Computed values

Task: estimate the DFT (r2SCAN) result for the point defect Cl_i in rutile GeO2 (lowest-energy state along the hop path) (remark: a rival form or path lies close; not checked against measurements).
Answer: minimum eigenvalue of the elastic dipole tensor P(q = +1), electron chemical potential at the VBM (positive for a defect that expands the host) 3.5 eV, median eigenvalue of Pij for q = +1 and EF = Ev (positive = lattice expansion) 30.1 eV and largest principal value of the elastic dipole tensor in charge state +1 with the Fermi level at the VBM (positive for lattice expansion) 66.4 eV

Q: What does DFT (r2SCAN) give for V_Hf-H_i in ordered Hf0.5Zr0.5O2 (#7) (atomically ordered alloy, global-minimum geometry for each charge state q) (remark: not checked against measurements)?
A: The minimum eigenvalue of the elastic dipole tensor P(q = -1), electron chemical potential at the VBM (positive for a defect that expands the host) is -2.1 eV, the median eigenvalue of Pij for q = -1 and EF = Ev (positive = lattice expansion) is 7.7 eV and the largest principal value of the elastic dipole tensor in charge state -1 with the Fermi level at the VBM (positive for lattice expansion) is 14.2 eV.

Q: What does DD-r2SCAN give for the point defect V_Ga in β-Ga2O3 (ground-state configuration in each charge state) (remark: not checked against measurements)?
A: The minimum eigenvalue of the elastic dipole tensor P(q = -3), electron chemical potential at the VBM (positive for a defect that expands the host) is -4.8 eV, the median eigenvalue of Pij for q = -3 and EF = Ev (positive = lattice expansion) is 5.7 eV and the largest principal value of the elastic dipole tensor in charge state -3 with the Fermi level at the VBM (positive for lattice expansion) is 10.4 eV.

Q: What does hybrid DFT (HSE06) give for the point defect Au_i in baddeleyite (ZrO2) (lowest-energy state along the hop path) (remark: a rival form or path lies close; not checked against measurements)?
A: The minimum eigenvalue of the elastic dipole tensor P(q = +3), electron chemical potential at the VBM (positive for a defect that expands the host) is 11.5 eV, the median eigenvalue of Pij for q = +3 and EF = Ev (positive = lattice expansion) is 22.1 eV and the largest principal value of the elastic dipole tensor in charge state +3 with the Fermi level at the VBM (positive for lattice expansion) is 22.9 eV.

Q: What does hybrid DFT (HSE06) give for P_N-V_Ga in wurtzite GaN (ground-state configuration in each charge state) (remark: not checked against measurements)?
A: The minimum eigenvalue of the elastic dipole tensor P(q = -3), electron chemical potential at the VBM (positive for a defect that expands the host) is 10.6 eV, the median eigenvalue of Pij for q = -3 and EF = Ev (positive = lattice expansion) is 13.8 eV and the largest principal value of the elastic dipole tensor in charge state -3 with the Fermi level at the VBM (positive for lattice expansion) is 21.4 eV.

Q: What does DFT (r2SCAN) give for the point defect Mn_Ga in ZB GaAs (ground-state configuration in each charge state)?
A: The lowest principal value of the force dipole tensor at defect charge q = 0 (positive when it dilates the crystal) is -2.1 eV, the intermediate principal elastic dipole component, charge 0 (sign convention: positive = expansive) is 2.5 eV and the largest principal value of the elastic dipole tensor in charge state 0 (positive for lattice expansion) is 2.5 eV.

Q: What does DFT (r2SCAN) give for Al_Si-C_i in c-Si (ground-state configuration in each charge state)?
A: The minimum eigenvalue of the elastic dipole tensor P(q = -1), electron chemical potential at the VBM (positive for a defect that expands the host) is -4.6 eV, the median eigenvalue of Pij for q = -1 and EF = Ev (positive = lattice expansion) is 7.5 eV and the largest principal value of the elastic dipole tensor in charge state -1 with the Fermi level at the VBM (positive for lattice expansion) is 18.6 eV.

Q: What does DFT (r2SCAN) give for Si_La-V_O in A-La2O3 (ground-state configuration in each charge state) (remark: not checked against measurements)?
A: The minimum eigenvalue of the elastic dipole tensor P(q = +3), electron chemical potential at the VBM (positive for a defect that expands the host) is -13.6 eV, the median eigenvalue of Pij for q = +3 and EF = Ev (positive = lattice expansion) is -8.6 eV and the largest principal value of the elastic dipole tensor in charge state +3 with the Fermi level at the VBM (positive for lattice expansion) is 8.6 eV.

Q: What does hybrid DFT (HSE06) give for Al_Hf-Li_i in monoclinic HfO2 (#14) (ground-state configuration in each charge state) (remark: the supercell may bias an open shell's anisotropy; not checked against measurements)?
A: The minimum eigenvalue of the elastic dipole tensor P(q = +1), electron chemical potential at the VBM (positive for a defect that expands the host) is -6.9 eV, the median eigenvalue of Pij for q = +1 and EF = Ev (positive = lattice expansion) is -2.7 eV and the largest principal value of the elastic dipole tensor in charge state +1 with the Fermi level at the VBM (positive for lattice expansion) is 3.3 eV.

Task: estimate the hybrid DFT (HSE06) result for the point defect Cu_In in zinc-blende InP (ground-state configuration in each charge state).
Answer: lowest principal value of the force dipole tensor at defect charge q = 0 (positive when it dilates the crystal) -9.0 eV, intermediate principal elastic dipole component, charge 0 (sign convention: positive = expansive) -9.0 eV and largest principal value of the elastic dipole tensor in charge state 0 (positive for lattice expansion) -3.3 eV

Q: What does hybrid DFT (HSE06) give for B on Si's site next to B on Si's site in 4H-SiC (P63mc) (in its lowest form at each charge) (remark: the pair may not be bound; not checked against measurements)?
A: The minimum eigenvalue of the elastic dipole tensor P(q = -2), electron chemical potential at the VBM (positive for a defect that expands the host) is -20.6 eV, the median eigenvalue of Pij for q = -2 and EF = Ev (positive = lattice expansion) is -20.2 eV and the largest principal value of the elastic dipole tensor in charge state -2 with the Fermi level at the VBM (positive for lattice expansion) is -11.8 eV.

Task: estimate the hybrid DFT (HSE06) result for the point defect Pd_Al in 2H-AlN (ground-state configuration in each charge state) (remark: not checked against measurements).
Answer: minimum eigenvalue of the elastic dipole tensor P(q = +1), electron chemical potential at the VBM (positive for a defect that expands the host) 6.7 eV, median eigenvalue of Pij for q = +1 and EF = Ev (positive = lattice expansion) 6.9 eV and largest principal value of the elastic dipole tensor in charge state +1 with the Fermi level at the VBM (positive for lattice expansion) 6.9 eV

Q: What does DFT (r2SCAN) give for interstitial H next to interstitial O in InGaZnO4 (P2/m) (with its cations ordered, in its lowest form at each charge) (remark: not checked against measurements)?
A: The minimum eigenvalue of the elastic dipole tensor P(q = -1), electron chemical potential at the VBM (positive for a defect that expands the host) is 8.6 eV, the median eigenvalue of Pij for q = -1 and EF = Ev (positive = lattice expansion) is 16.9 eV and the largest principal value of the elastic dipole tensor in charge state -1 with the Fermi level at the VBM (positive for lattice expansion) is 19.2 eV.

Q: What does hybrid DFT (HSE06) give for the point defect V_B in cubic BAs (#216) (ground-state configuration in each charge state) (remark: the spin is unsure; not checked against measurements)?
A: The minimum eigenvalue of the elastic dipole tensor P(q = -1), electron chemical potential at the VBM (positive for a defect that expands the host) is -4.8 eV, the median eigenvalue of Pij for q = -1 and EF = Ev (positive = lattice expansion) is -4.8 eV and the largest principal value of the elastic dipole tensor in charge state -1 with the Fermi level at the VBM (positive for lattice expansion) is 4.8 eV.

Q: What does hybrid DFT (HSE06) give for P_Si-V_Si in β-Si3N4 (#176) (ground-state configuration in each charge state) (remark: not checked against measurements)?
A: The minimum eigenvalue of the elastic dipole tensor P(q = -3), electron chemical potential at the VBM (positive for a defect that expands the host) is -4.6 eV, the median eigenvalue of Pij for q = -3 and EF = Ev (positive = lattice expansion) is 5.9 eV and the largest principal value of the elastic dipole tensor in charge state -3 with the Fermi level at the VBM (positive for lattice expansion) is 14.4 eV.

Task: estimate the DFT (r2SCAN) result for the point defect Cl_C in cubic diamond (C) (ground-state configuration in each charge state) (remark: the spin is unsure).
Answer: lowest principal value of the force dipole tensor at defect charge q = 0 (positive when it dilates the crystal) 29.3 eV, intermediate principal elastic dipole component, charge 0 (sign convention: positive = expansive) 30.0 eV and largest principal value of the elastic dipole tensor in charge state 0 (positive for lattice expansion) 43.5 eV

Q: What does DFT (r2SCAN) give for N_O-H_i in low quartz (SiO2) (ground-state configuration in each charge state) (remark: not checked against measurements)?
A: The lowest principal value of the force dipole tensor at defect charge q = 0 (positive when it dilates the crystal) is -0.3 eV, the intermediate principal elastic dipole component, charge 0 (sign convention: positive = expansive) is 0.4 eV and the largest principal value of the elastic dipole tensor in charge state 0 (positive for lattice expansion) is 3.6 eV.

Q: What does DFT (r2SCAN) give for the point defect As_Al in sapphire (Al2O3) (ground-state configuration in each charge state) (remark: not checked against measurements)?
A: The minimum eigenvalue of the elastic dipole tensor P(q = +2), electron chemical potential at the VBM (positive for a defect that expands the host) is -1.0 eV, the median eigenvalue of Pij for q = +2 and EF = Ev (positive = lattice expansion) is -1.0 eV and the largest principal value of the elastic dipole tensor in charge state +2 with the Fermi level at the VBM (positive for lattice expansion) is 15.3 eV.

Q: What does DFT (r2SCAN) give for the point defect Mn_Si in Si2N2O (#36) (ground-state configuration in each charge state) (remark: the supercell may bias an open shell's anisotropy; not checked against measurements)?
A: The minimum eigenvalue of the elastic dipole tensor P(q = -1), electron chemical potential at the VBM (positive for a defect that expands the host) is 4.6 eV, the median eigenvalue of Pij for q = -1 and EF = Ev (positive = lattice expansion) is 9.0 eV and the largest principal value of the elastic dipole tensor in charge state -1 with the Fermi level at the VBM (positive for lattice expansion) is 13.7 eV.

Q: What does DD-r2SCAN give for V_Si-H_i in zircon-type ZrSiO4 (ground-state configuration in each charge state) (remark: not checked against measurements)?
A: The minimum eigenvalue of the elastic dipole tensor P(q = -3), electron chemical potential at the VBM (positive for a defect that expands the host) is 10.6 eV, the median eigenvalue of Pij for q = -3 and EF = Ev (positive = lattice expansion) is 12.3 eV and the largest principal value of the elastic dipole tensor in charge state -3 with the Fermi level at the VBM (positive for lattice expansion) is 21.2 eV.

Task: estimate the RPBE result for Cu on Ni's site in MnP-type NiSi (Pnma) (remark: not checked against measurements).
Answer: lowest eigenvalue of the elastic dipole tensor (positive for lattice expansion) 1.5 eV, median of the three elastic dipole tensor eigenvalues (positive when the crystal tends to expand) 3.1 eV and largest principal value of the elastic dipole tensor (positive for lattice expansion) 3.5 eV

Q: What does DFT (r2SCAN) give for the point defect O_i in zinc-blende Si0.5Ge0.5 (#216) (atomically ordered alloy, global-minimum geometry for each charge state q) (remark: not checked against measurements)?
A: The lowest principal value of the force dipole tensor at defect charge q = 0 (positive when it dilates the crystal) is 2.2 eV, the intermediate principal elastic dipole component, charge 0 (sign convention: positive = expansive) is 2.5 eV and the largest principal value of the elastic dipole tensor in charge state 0 (positive for lattice expansion) is 15.6 eV.

Task: estimate the DFT-PBEsol result for Ge_Si-V_Si in fluorite-type NiSi2 (lowest-energy state along the hop path) (remark: not checked against measurements).
Answer: lowest eigenvalue of the elastic dipole tensor (positive for lattice expansion) -8.6 eV, median of the three elastic dipole tensor eigenvalues (positive when the crystal tends to expand) -8.2 eV and largest principal value of the elastic dipole tensor (positive for lattice expansion) -6.6 eV